Relaxed structures from a DFT study of Hf on Al's site next to Hf on Al's site in AlN (P63mc)

They can include metastable forms and reference structures, such as a clean host or a free molecule. Learned potentials proposed many of the starting structures, and made any amorphous part.

A periodic cell (Al148Hf2N150, charge +1, net moment 1 μB), relaxed in HSE06:
300
Lattice="15.5237 0 0 -7.7618 13.4439 0 0 0 14.9044" pbc="T T T"
Al 0.005 1.787 0
Al 12.419 1.787 0.007
Al -1.547 4.478 0.008
Al 10.867 4.482 0.016
Al -3.105 7.176 0.008
Al 6.203 7.173 -0.001
Al 9.309 7.173 0.007
Al -4.66 9.867 0
Al 7.756 9.861 0
Al 3.104 12.541 -0.001
Al 6.209 12.542 0
N 0.004 1.786 1.892
N 3.104 1.791 1.892
N 6.206 1.791 1.89
N 9.307 1.78 1.885
N 12.418 1.789 1.91
N -1.547 4.477 1.909
N 1.56 4.485 1.89
N 4.655 4.482 1.89
N 7.747 4.482 1.885
N 10.867 4.482 1.932
N -3.106 7.177 1.909
N 0.012 7.177 1.888
N 3.106 7.172 1.893
N 6.204 7.173 1.894
N 9.311 7.171 1.91
N -4.661 9.866 1.892
N -1.546 9.864 1.89
N 1.555 9.859 1.893
N 4.656 9.858 1.894
N 7.756 9.86 1.894
N -6.211 12.547 1.893
N -3.107 12.548 1.892
N -0.001 12.546 1.89
N 3.104 12.542 1.894
N 6.208 12.542 1.894
Al 9.287 3.569 2.447
Al 1.556 0.893 2.48
Al 4.655 0.895 2.478
Al 7.753 0.89 2.476
Al 10.856 0.886 2.471
Al 13.979 0.887 2.472
Al 0.02 3.576 2.464
Al 3.108 3.583 2.476
Al 6.2 3.581 2.476
Al 12.43 3.577 2.486
Al -1.536 6.283 2.453
Al 1.558 6.276 2.479
Al 4.654 6.273 2.478
Al 7.748 6.27 2.47
Al 10.865 6.288 2.486
Al -3.102 8.984 2.464
Al 0.004 8.967 2.479
Al 3.105 8.963 2.479
Al 6.205 8.963 2.48
Al 9.31 8.974 2.472
Al 1.549 11.649 2.478
Al 4.655 11.648 2.48
Al -4.658 11.657 2.48
Al -1.553 11.656 2.476
Al 7.761 11.651 2.478
N 9.267 3.558 4.329
N -1.528 6.288 4.341
N 1.555 0.893 4.379
N 4.653 0.894 4.376
N 7.749 0.888 4.372
N 10.85 0.886 4.366
N 13.983 0.885 4.368
N 0.031 3.572 4.354
N 3.111 3.58 4.372
N 6.196 3.578 4.372
N 12.435 3.579 4.42
N 1.557 6.273 4.377
N 4.652 6.271 4.375
N 7.745 6.265 4.366
N 10.87 6.291 4.42
N -3.101 8.996 4.355
N 0.001 8.967 4.377
N 3.104 8.962 4.377
N 6.207 8.962 4.378
N 9.31 8.978 4.368
N 1.547 11.649 4.375
N -4.659 11.656 4.379
N -1.554 11.659 4.372
N 4.655 11.65 4.378
N 7.763 11.652 4.374
Al 10.811 4.449 4.841
Al 12.417 1.742 4.927
Al -1.491 4.503 4.89
Al -3.055 7.213 4.89
Al 9.269 7.194 4.927
Al 0.006 1.787 4.956
Al 3.105 1.791 4.961
Al 6.201 1.788 4.961
Al 9.296 1.776 4.951
Al 1.572 4.482 4.957
Al 4.653 4.48 4.961
Al 7.739 4.474 4.951
Al 0.017 7.18 4.966
Al 3.106 7.172 4.964
Al 6.195 7.171 4.962
Al -4.659 9.867 4.956
Al -1.543 9.876 4.957
Al 1.554 9.86 4.964
Al 4.654 9.857 4.964
Al 7.753 9.866 4.96
Al -6.211 12.547 4.963
Al -3.106 12.549 4.961
Al -0.003 12.545 4.961
Al 3.098 12.535 4.962
Al 6.211 12.537 4.96
N 10.673 4.37 6.707
N 12.411 1.65 6.821
N -1.37 4.542 6.78
N 9.187 7.235 6.821
N -2.961 7.298 6.78
N -0.002 1.788 6.863
N 3.103 1.79 6.862
N 6.2 1.787 6.863
N 9.29 1.752 6.857
N 1.599 4.485 6.858
N 4.653 4.482 6.86
N 7.714 4.481 6.857
N 0.034 7.19 6.866
N 3.106 7.175 6.861
N 6.175 7.175 6.86
N -4.662 9.86 6.863
N -1.526 9.897 6.858
N 1.557 9.858 6.861
N 4.652 9.856 6.861
N 7.742 9.876 6.859
N -6.213 12.546 6.863
N -3.108 12.547 6.862
N -0.001 12.544 6.86
N 3.091 12.515 6.86
N 6.214 12.522 6.859
Al 10.836 0.842 7.448
Al 1.557 0.89 7.449
Al 4.65 0.893 7.449
Al 9.204 3.521 7.443
Al 0.089 3.576 7.447
Hf 12.453 3.639 7.419
Al 4.641 6.272 7.45
Al 7.7 6.274 7.448
Hf 10.93 6.277 7.419
Al -3.068 9.044 7.448
Al 3.104 8.962 7.448
Al 6.198 8.965 7.447
Al 1.543 11.639 7.45
Al 4.653 11.641 7.447
Al -4.66 11.659 7.449
Al 13.992 0.844 7.45
Al 7.74 0.876 7.451
Al 3.123 3.579 7.452
Al 6.181 3.577 7.451
Al -1.504 6.302 7.459
Al 1.569 6.278 7.45
Al 0.011 8.975 7.45
Al 9.279 9.007 7.45
Al -1.548 11.671 7.452
Al 7.761 11.651 7.452
N 1.551 0.896 9.347
N 4.655 0.895 9.346
N 7.76 0.897 9.35
N 10.866 0.894 9.349
N 13.972 0.89 9.349
N 0.002 3.587 9.346
N 3.108 3.582 9.35
N 6.21 3.583 9.35
N 9.321 3.589 9.342
N 4.655 6.271 9.348
N 7.759 6.275 9.349
N -3.102 8.964 9.346
N 3.104 8.962 9.347
N 6.209 8.962 9.348
N 9.309 8.967 9.349
N -4.658 11.65 9.347
N -1.554 11.656 9.35
N 1.548 11.651 9.348
N 4.656 11.651 9.348
N 7.762 11.652 9.35
N -1.541 6.281 9.367
N 1.557 6.272 9.351
N 0 8.967 9.351
N 12.433 3.567 9.473
N 10.858 6.295 9.473
Al 0.002 1.79 9.94
Al 3.105 1.79 9.936
Al 6.205 1.79 9.936
Al 9.312 1.787 9.943
Al 1.563 4.483 9.941
Al 4.657 4.481 9.938
Al 7.755 4.482 9.943
Al 0.018 7.181 9.946
Al 3.107 7.172 9.936
Al 6.199 7.172 9.938
Al -4.659 9.862 9.94
Al -1.546 9.868 9.941
Al 1.555 9.861 9.936
Al 4.655 9.858 9.934
Al 7.754 9.864 9.94
Al -6.21 12.548 9.936
Al -3.107 12.549 9.936
Al -0.001 12.548 9.938
Al 3.101 12.538 9.938
Al 6.21 12.538 9.94
Al 12.422 1.744 9.986
Al -1.515 4.501 9.995
Al 10.853 4.474 10.012
Al -3.069 7.193 9.995
Al 9.274 7.198 9.986
N -0.003 1.793 11.837
N 3.104 1.792 11.831
N 6.208 1.792 11.83
N 9.316 1.795 11.839
N 1.553 4.48 11.835
N 4.657 4.482 11.832
N 7.764 4.482 11.839
N 0.004 7.173 11.842
N 3.106 7.171 11.831
N 6.208 7.17 11.833
N -4.658 9.857 11.837
N -1.553 9.861 11.835
N 1.554 9.86 11.831
N 4.657 9.859 11.831
N 7.761 9.86 11.835
N -6.211 12.547 11.831
N -3.106 12.548 11.831
N 0 12.548 11.832
N 3.104 12.547 11.833
N 6.209 12.547 11.835
N 12.419 1.78 11.865
N -1.543 4.487 11.872
N 10.861 4.478 11.882
N -3.095 7.176 11.872
N 9.303 7.177 11.865
Al 1.554 0.895 12.419
Al 4.655 0.896 12.418
Al 7.758 0.895 12.418
Al 10.861 0.888 12.435
Al 13.978 0.888 12.436
Al 0.011 3.581 12.438
Al 3.107 3.583 12.419
Al 6.206 3.583 12.418
Al 9.305 3.58 12.447
Al 12.423 3.579 12.442
Al 1.558 6.275 12.421
Al 4.655 6.274 12.419
Al 7.752 6.274 12.435
Al 10.863 6.281 12.442
Al -3.103 8.975 12.438
Al 0.003 8.968 12.421
Al 3.105 8.963 12.419
Al 6.207 8.963 12.42
Al 9.31 8.972 12.436
Al 4.656 11.649 12.42
Al -4.658 11.654 12.419
Al -1.553 11.655 12.419
Al 1.551 11.65 12.419
Al 7.762 11.652 12.421
Al -1.54 6.281 12.452
N 1.553 0.895 14.313
N 4.655 0.896 14.313
N 7.758 0.895 14.311
N 10.865 0.893 14.327
N 13.973 0.894 14.328
N 0.004 3.583 14.329
N 3.106 3.583 14.313
N 6.206 3.583 14.311
N 9.312 3.584 14.339
N 12.419 3.584 14.339
N -1.549 6.276 14.343
N 1.556 6.274 14.315
N 4.656 6.273 14.314
N 7.758 6.275 14.327
N 10.866 6.275 14.339
N -3.105 8.968 14.329
N 0.001 8.966 14.315
N 3.105 8.963 14.314
N 6.208 8.963 14.315
N 9.313 8.965 14.328
N -4.658 11.653 14.313
N -1.554 11.654 14.313
N 1.551 11.651 14.314
N 4.656 11.65 14.315
N 7.762 11.652 14.316
Al 3.105 1.791 14.9
Al 6.206 1.791 14.898
Al 9.308 1.783 14.901
Al 1.56 4.483 14.901
Al 4.656 4.481 14.899
Al 7.75 4.481 14.901
Al 0.011 7.177 14.902
Al 3.107 7.172 14.901
Al -1.547 9.865 14.901
Al 1.554 9.86 14.901
Al 4.655 9.858 14.902
Al -6.21 12.548 14.901
Al -3.106 12.549 14.9
Al -0.001 12.547 14.899

A periodic cell (Al148Hf2N150, net moment 2 μB), relaxed in HSE06:
300
Lattice="15.5237 0 0 -7.7618 13.4439 0 0 0 14.9044" pbc="T T T"
Al -0.045 1.804 0.004
Al 9.418 1.806 0.009
Al 12.439 1.8 0.004
Al 2.941 1.887 0.016
Al -1.565 4.488 0
Al 1.52 4.514 0.004
Al 10.867 4.49 -0.001
Al 0.003 7.149 0.004
Al -3.112 7.165 -0.001
Al 3.096 7.179 -0.001
Al 9.313 7.171 0.001
Al -1.512 9.762 0.009
Al 1.566 9.841 -0.001
Al 3.127 12.545 -0.001
Al 6.198 12.55 -0.001
N -0.006 1.797 1.904
N 3.096 1.797 1.906
N 9.33 1.793 1.906
N 12.425 1.797 1.903
N -1.558 4.484 1.898
N 1.545 4.484 1.904
N 4.654 4.483 1.899
N 7.766 4.489 1.897
N 10.866 4.483 1.898
N -3.107 7.17 1.898
N -0.002 7.162 1.903
N 3.102 7.168 1.899
N 6.209 7.17 1.896
N 9.314 7.17 1.9
N -1.545 9.844 1.906
N 1.557 9.849 1.902
N -4.662 9.851 1.897
N 4.659 9.858 1.897
N 7.762 9.859 1.896
N -6.213 12.549 1.899
N 0.023 12.534 1.912
N 3.115 12.548 1.902
N 6.209 12.551 1.899
N 6.235 1.806 1.989
N -3.104 12.519 1.988
Al 1.545 0.895 2.494
Al 4.665 0.891 2.508
Al 7.788 0.879 2.518
Al 10.879 0.894 2.493
Al 13.971 0.896 2.49
Al -0.007 3.589 2.487
Al 3.102 3.592 2.494
Al 6.215 3.608 2.504
Al 9.314 3.587 2.488
Al 12.417 3.588 2.487
Al -1.556 6.274 2.487
Al 1.552 6.274 2.49
Al 4.656 6.277 2.484
Al 7.762 6.279 2.486
Al 10.865 6.274 2.485
Al -3.107 8.961 2.488
Al 0.008 8.953 2.493
Al 3.11 8.959 2.485
Al 6.21 8.962 2.481
Al 9.31 8.96 2.486
Al -4.675 11.635 2.504
Al -1.525 11.637 2.518
Al 1.571 11.64 2.492
Al 4.663 11.649 2.485
Al 7.758 11.651 2.484
N 1.55 0.896 4.39
N 4.65 0.9 4.404
N 7.773 0.89 4.407
N 10.871 0.895 4.388
N 13.97 0.895 4.384
N -0.004 3.587 4.382
N 3.104 3.587 4.39
N 6.21 3.596 4.399
N 9.313 3.586 4.386
N 12.417 3.586 4.382
N -1.554 6.274 4.382
N 1.553 6.275 4.384
N 4.657 6.275 4.381
N 7.762 6.275 4.383
N 10.865 6.274 4.381
N -3.106 8.963 4.386
N 0.003 8.959 4.388
N 3.109 8.96 4.381
N 6.21 8.962 4.379
N 9.313 8.962 4.383
N -4.667 11.645 4.399
N -1.541 11.645 4.407
N 1.561 11.646 4.39
N 4.661 11.649 4.381
N 7.76 11.651 4.381
Al -0.004 1.795 4.967
Al 3.102 1.794 4.979
Al 6.211 1.795 4.968
Al 9.322 1.794 4.977
Al 12.421 1.794 4.969
Al -1.555 4.483 4.968
Al 1.548 4.483 4.967
Al 4.657 4.486 4.975
Al 7.763 4.486 4.976
Al 10.866 4.483 4.968
Al -3.106 7.169 4.968
Al -0.001 7.167 4.969
Al 3.105 7.17 4.968
Al 6.209 7.171 4.966
Al 9.314 7.17 4.968
Al -4.66 9.855 4.976
Al -1.55 9.851 4.977
Al 1.557 9.854 4.969
Al 4.659 9.857 4.967
Al 7.761 9.858 4.966
Al -6.214 12.545 4.975
Al -3.106 12.545 4.968
Al 0.011 12.541 4.986
Al 3.111 12.545 4.969
Al 6.21 12.547 4.968
N -0.005 1.796 6.86
N 3.105 1.792 6.877
N 6.209 1.793 6.872
N 9.318 1.794 6.872
N 12.42 1.795 6.864
N -1.555 4.483 6.863
N 1.547 4.484 6.86
N 4.658 4.484 6.869
N 7.762 4.483 6.871
N 10.867 4.483 6.863
N -3.106 7.168 6.863
N -0.002 7.168 6.864
N 3.104 7.17 6.863
N 6.209 7.171 6.863
N 9.314 7.17 6.864
N -4.659 9.858 6.871
N -1.552 9.855 6.872
N 1.555 9.855 6.863
N 4.658 9.858 6.863
N 7.76 9.858 6.863
N -6.212 12.545 6.869
N -3.105 12.548 6.872
N 0.003 12.545 6.882
N 3.109 12.547 6.863
N 6.209 12.548 6.863
Al 1.543 0.896 7.442
Al 10.871 0.894 7.448
Al 13.97 0.896 7.448
Al -0.004 3.587 7.447
Al 3.1 3.593 7.442
Al 9.317 3.588 7.449
Al 12.418 3.586 7.45
Al -1.554 6.274 7.45
Al 1.551 6.275 7.448
Al 4.657 6.277 7.45
Al 7.761 6.277 7.45
Al -3.107 8.958 7.449
Al 0.004 8.959 7.448
Al 9.311 8.962 7.45
Al 1.561 11.646 7.447
Al 4.66 0.894 7.462
Al 7.763 0.9 7.454
Al 6.209 3.585 7.454
Al 10.866 6.274 7.45
Al 3.107 8.961 7.45
Al 6.209 8.963 7.451
Al -1.555 11.648 7.454
Al 4.659 11.65 7.45
Al 7.758 11.649 7.45
Al -4.658 11.652 7.454
N 1.537 0.896 9.329
N 10.872 0.893 9.341
N 13.968 0.896 9.342
N -0.005 3.588 9.342
N 3.097 3.599 9.329
N 9.317 3.59 9.342
N 12.417 3.587 9.345
N -1.555 6.274 9.345
N 1.551 6.276 9.342
N 4.657 6.279 9.344
N 7.76 6.278 9.344
N 10.865 6.275 9.346
N -3.108 8.957 9.342
N 0.006 8.959 9.341
N 3.108 8.962 9.346
N 6.209 8.963 9.347
N 9.309 8.962 9.344
N 1.564 11.644 9.337
N 4.659 11.649 9.346
N 7.757 11.649 9.344
N 4.659 0.895 9.378
N 7.764 0.901 9.355
N 6.208 3.585 9.357
N -1.555 11.647 9.355
N -4.659 11.653 9.357
Al -0.008 1.796 9.928
Al 3.078 1.807 9.897
Al 9.328 1.798 9.921
Al 12.42 1.794 9.93
Al -1.556 4.483 9.933
Al 1.545 4.486 9.928
Al 4.646 4.487 9.923
Al 7.767 4.487 9.925
Al 10.867 4.484 9.934
Al -3.107 7.168 9.934
Al -0.001 7.168 9.93
Al 3.102 7.171 9.932
Al 6.208 7.171 9.934
Al 9.313 7.171 9.931
Al -1.55 9.844 9.921
Al -4.66 9.851 9.925
Al 1.556 9.855 9.932
Al 4.658 9.858 9.934
Al 7.76 9.859 9.934
Al 0.014 12.539 9.907
Al 3.109 12.546 9.932
Al 6.207 12.549 9.932
Al -6.22 12.554 9.923
Al 6.219 1.799 9.951
Al -3.105 12.536 9.951
N -0.017 1.802 11.823
N 3.051 1.823 11.766
N 9.34 1.801 11.807
N 12.422 1.799 11.824
N -1.56 4.485 11.829
N 1.536 4.491 11.823
N 4.636 4.491 11.816
N 7.774 4.493 11.818
N 10.866 4.484 11.831
N -3.108 7.168 11.831
N -0.004 7.164 11.824
N 3.099 7.172 11.827
N 6.207 7.17 11.831
N 9.314 7.17 11.826
N -4.662 9.842 11.818
N -1.547 9.832 11.807
N 1.556 9.851 11.829
N 4.658 9.858 11.831
N 7.761 9.86 11.831
N 0.034 12.528 11.788
N 3.113 12.548 11.829
N -6.229 12.56 11.816
N 6.205 12.551 11.827
N 6.228 1.805 11.883
N -3.107 12.525 11.882
Al 4.6 0.929 12.326
Al 1.532 0.908 12.41
Al 7.817 0.858 12.373
Al 10.881 0.897 12.416
Al 13.966 0.899 12.415
Al -0.01 3.591 12.415
Al 3.084 3.596 12.41
Al 6.205 3.639 12.391
Al 9.316 3.585 12.412
Al 12.416 3.587 12.416
Al -1.555 6.275 12.416
Al 1.547 6.277 12.415
Al 4.649 6.282 12.418
Al 7.764 6.281 12.417
Al 10.864 6.275 12.416
Al 0.006 8.95 12.416
Al -3.104 8.961 12.412
Al 3.107 8.96 12.419
Al 6.208 8.963 12.419
Al 9.309 8.957 12.417
Al -4.706 11.627 12.391
Al -1.492 11.623 12.373
Al 1.573 11.639 12.423
Al 4.66 11.65 12.419
Al 7.751 11.654 12.418
N 4.344 1.077 14.149
N 8.014 0.822 14.246
N -1.363 11.47 14.246
N 1.469 0.905 14.313
N 10.929 0.893 14.314
N 13.96 0.896 14.313
N -0.019 3.595 14.318
N 9.317 3.593 14.317
N 12.415 3.59 14.317
N 3.055 3.653 14.313
N 6.197 3.729 14.271
N -1.559 6.275 14.317
N 1.547 6.283 14.313
N 4.643 6.304 14.314
N 7.768 6.296 14.313
N 10.863 6.276 14.316
N 0.033 8.91 14.314
N 9.298 8.946 14.313
N -3.111 8.956 14.317
N 3.114 8.959 14.315
N 6.208 8.963 14.315
N -4.788 11.59 14.271
N 1.608 11.619 14.319
N 4.665 11.645 14.315
N 7.729 11.648 14.314
Hf 6.222 1.661 14.779
Hf -2.986 12.603 14.779
Al 4.628 4.522 14.9
Al 7.769 4.518 14.902
Al 6.207 7.175 14.899
Al -4.685 9.834 14.902
Al 4.66 9.857 14.901
Al 7.756 9.859 14.899
Al 0.06 12.513 14.902
Al -6.259 12.552 14.9

A periodic cell (Al148Hf2N150, charge -1, net moment 1 μB), relaxed in HSE06:
300
Lattice="15.5237 0 0 -7.7618 13.4439 0 0 0 14.9044" pbc="T T T"
Al 0.007 1.811 0.002
Al 3.096 1.797 0.003
Al 6.182 1.821 0.006
Al 4.664 4.448 0.008
Al -1.556 4.483 0.002
Al 1.54 4.466 0.002
Al 7.748 4.497 0
Al 3.133 7.024 0.02
Al 6.199 7.174 -0.001
Al -4.678 9.863 0
Al 7.753 9.865 -0.001
Al -6.178 12.558 0.008
Al -3.144 12.557 0.006
Al -0.156 12.637 0.019
Al 6.349 12.596 0.02
N 0.004 1.797 1.903
N 3.103 1.793 1.903
N 6.204 1.793 1.907
N 9.312 1.796 1.899
N 12.427 1.804 1.896
N -1.552 4.48 1.902
N 1.551 4.475 1.903
N 4.657 4.467 1.908
N 7.757 4.48 1.902
N 10.865 4.483 1.897
N 3.112 7.139 1.917
N -3.107 7.17 1.897
N -0.006 7.157 1.896
N 6.212 7.159 1.905
N 9.314 7.17 1.899
N 4.686 9.842 1.927
N -4.659 9.863 1.902
N -1.557 9.858 1.899
N 7.773 9.862 1.905
N -6.197 12.554 1.908
N -3.109 12.551 1.907
N -0.008 12.552 1.914
N 6.239 12.556 1.917
N 1.557 9.816 2
N 3.144 12.565 2
Al 1.553 0.899 2.49
Al 4.654 0.897 2.489
Al 7.764 0.899 2.492
Al 10.875 0.917 2.495
Al 13.973 0.902 2.49
Al -0.002 3.586 2.488
Al 3.102 3.582 2.49
Al 6.211 3.582 2.493
Al 9.312 3.587 2.481
Al 12.418 3.59 2.483
Al -1.557 6.271 2.483
Al 1.547 6.269 2.49
Al 4.667 6.26 2.496
Al 7.763 6.271 2.483
Al 10.865 6.274 2.48
Al -0.014 8.944 2.495
Al 3.139 8.946 2.514
Al -3.108 8.963 2.481
Al 6.224 8.954 2.484
Al 9.317 8.962 2.483
Al -1.554 11.647 2.492
Al 1.575 11.638 2.487
Al 4.688 11.629 2.514
Al 7.779 11.649 2.496
Al -4.654 11.651 2.493
N 1.553 0.897 4.386
N 4.655 0.897 4.385
N 7.763 0.899 4.39
N 10.869 0.911 4.396
N 13.972 0.9 4.389
N -0.001 3.585 4.384
N 3.104 3.583 4.386
N 6.211 3.584 4.387
N 9.314 3.587 4.381
N 12.419 3.588 4.382
N -1.555 6.272 4.382
N 1.549 6.271 4.389
N 4.663 6.265 4.392
N 7.767 6.27 4.382
N 10.867 6.273 4.379
N 3.119 8.949 4.409
N -3.107 8.961 4.381
N -0.012 8.953 4.396
N 6.224 8.954 4.392
N 9.32 8.959 4.382
N -4.655 11.65 4.387
N -1.555 11.649 4.39
N 4.676 11.645 4.409
N 1.549 11.653 4.395
N 7.772 11.65 4.392
Al 0.001 1.794 4.97
Al 3.104 1.792 4.971
Al 6.209 1.792 4.968
Al 9.316 1.797 4.971
Al 12.42 1.797 4.974
Al -1.554 4.482 4.967
Al 1.551 4.479 4.97
Al 4.658 4.476 4.972
Al 7.764 4.481 4.968
Al 10.866 4.482 4.965
Al -3.106 7.169 4.965
Al -0.004 7.166 4.974
Al 3.108 7.16 4.975
Al 6.216 7.165 4.969
Al 9.316 7.169 4.967
Al -4.656 9.857 4.968
Al -1.556 9.855 4.971
Al 1.553 9.854 4.954
Al 4.671 9.85 4.977
Al 7.769 9.855 4.969
Al -6.205 12.549 4.972
Al -3.105 12.548 4.968
Al 0.003 12.546 4.97
Al 3.109 12.549 4.954
Al 6.219 12.549 4.975
N 0.003 1.795 6.864
N 3.104 1.793 6.866
N 6.206 1.793 6.861
N 9.315 1.796 6.866
N 12.42 1.796 6.869
N -1.553 4.481 6.864
N 1.551 4.477 6.864
N 4.657 4.477 6.866
N 7.762 4.481 6.864
N 10.866 4.483 6.862
N -3.107 7.169 6.862
N -0.002 7.167 6.869
N 3.105 7.163 6.87
N 6.213 7.165 6.863
N 9.315 7.169 6.865
N -4.657 9.858 6.864
N -1.556 9.856 6.866
N 1.552 9.857 6.862
N 4.662 9.856 6.875
N 7.768 9.858 6.863
N -6.206 12.55 6.866
N -3.108 12.55 6.861
N 0.001 12.546 6.869
N 3.106 12.549 6.862
N 6.216 12.55 6.87
Al 4.656 0.897 7.45
Al 7.76 0.899 7.441
Al 10.866 0.895 7.45
Al 13.974 0.9 7.448
Al 1.551 6.269 7.448
Al 4.662 6.27 7.449
Al 0.001 8.963 7.45
Al 3.103 8.96 7.447
Al 6.218 8.957 7.446
Al 7.767 11.649 7.449
Al -1.557 11.651 7.441
Al 4.658 11.654 7.447
Al 1.552 0.897 7.452
Al -0.001 3.585 7.452
Al 3.104 3.584 7.452
Al 6.21 3.584 7.451
Al 9.314 3.588 7.451
Al 12.417 3.588 7.45
Al -1.556 6.273 7.45
Al 7.763 6.273 7.453
Al 10.866 6.274 7.452
Al -3.107 8.961 7.451
Al 9.316 8.961 7.453
Al 1.558 11.648 7.453
Al -4.656 11.651 7.451
N 1.551 0.898 9.346
N 4.653 0.898 9.343
N 7.756 0.906 9.327
N 10.865 0.898 9.349
N 13.974 0.903 9.337
N -0.002 3.586 9.346
N 3.103 3.584 9.346
N 6.209 3.586 9.345
N 9.313 3.591 9.344
N 12.416 3.59 9.343
N -1.559 6.273 9.343
N 1.548 6.267 9.337
N 4.664 6.269 9.339
N 7.763 6.274 9.349
N 10.864 6.275 9.349
N -3.111 8.96 9.344
N -0.003 8.962 9.349
N 3.101 8.958 9.345
N 6.221 8.956 9.334
N 9.314 8.961 9.349
N 7.769 11.648 9.339
N -4.658 11.651 9.345
N -1.564 11.651 9.327
N 4.659 11.656 9.345
N 1.558 11.648 9.364
Al 0 1.794 9.935
Al 3.103 1.793 9.936
Al 6.206 1.793 9.932
Al 9.304 1.796 9.923
Al 12.423 1.797 9.926
Al -1.555 4.482 9.934
Al 1.551 4.48 9.935
Al 4.657 4.48 9.933
Al 7.759 4.483 9.936
Al 10.864 4.482 9.937
Al -3.108 7.171 9.937
Al -0.002 7.164 9.926
Al 3.105 7.157 9.919
Al 6.209 7.17 9.938
Al 9.312 7.171 9.939
Al -4.66 9.86 9.936
Al -1.561 9.865 9.923
Al 4.668 9.852 9.907
Al 7.761 9.859 9.938
Al -6.209 12.548 9.933
Al -3.108 12.55 9.932
Al -0.016 12.556 9.904
Al 6.221 12.553 9.919
Al 1.552 9.848 9.952
Al 3.113 12.553 9.952
N 0.002 1.796 11.83
N 3.1 1.795 11.831
N 6.196 1.798 11.824
N 9.29 1.806 11.811
N 12.432 1.807 11.815
N -1.554 4.482 11.827
N 1.55 4.477 11.83
N 4.654 4.473 11.825
N 7.755 4.486 11.831
N 10.862 4.483 11.833
N 3.107 7.14 11.797
N -3.109 7.172 11.833
N -0.006 7.151 11.815
N 6.207 7.166 11.834
N 9.311 7.172 11.835
N 4.69 9.84 11.781
N -4.665 9.862 11.831
N -1.576 9.873 11.811
N 7.764 9.862 11.834
N -6.204 12.554 11.825
N -3.116 12.556 11.824
N -0.039 12.569 11.77
N 6.236 12.56 11.797
N 1.543 9.829 11.867
N 3.125 12.57 11.867
Al 1.55 0.898 12.418
Al 4.651 0.899 12.418
Al 7.748 0.897 12.415
Al 10.86 0.949 12.399
Al 13.972 0.895 12.414
Al -0.003 3.587 12.417
Al 3.102 3.586 12.418
Al 6.205 3.585 12.417
Al 9.304 3.591 12.423
Al 12.419 3.591 12.42
Al -1.558 6.271 12.42
Al 1.553 6.274 12.414
Al 4.656 6.264 12.422
Al 7.757 6.276 12.425
Al 10.862 6.276 12.423
Al -0.05 8.942 12.399
Al 3.16 8.942 12.387
Al -3.115 8.968 12.423
Al 6.215 8.959 12.439
Al 9.31 8.965 12.425
Al 4.703 11.613 12.387
Al -4.66 11.655 12.417
Al -1.56 11.662 12.415
Al 1.521 11.669 12.368
Al 7.769 11.657 12.422
N 3.278 8.679 14.231
N 4.989 11.642 14.231
N 1.232 11.836 14.172
N 1.553 0.904 14.321
N 4.64 0.906 14.322
N 13.989 0.932 14.318
N 7.71 0.966 14.315
N 10.849 1.061 14.258
N -0.005 3.588 14.316
N 3.098 3.58 14.321
N 6.205 3.589 14.315
N 9.293 3.623 14.318
N 12.423 3.613 14.315
N 1.53 6.24 14.318
N 4.692 6.198 14.319
N -1.575 6.255 14.315
N 7.757 6.281 14.32
N 10.858 6.278 14.318
N -0.151 8.895 14.258
N -3.149 8.962 14.318
N 6.219 8.956 14.329
N 9.306 8.962 14.32
N -4.663 11.652 14.315
N -1.639 11.66 14.315
N 7.845 11.659 14.319
Hf 1.74 9.9 14.781
Hf 3.162 12.364 14.78
Al 9.292 1.827 14.893
Al 12.418 1.826 14.895
Al 10.859 4.487 14.898
Al -3.114 7.173 14.898
Al -0.03 7.153 14.895
Al 9.307 7.174 14.902
Al -1.594 9.861 14.893
Al 4.603 9.89 14.875
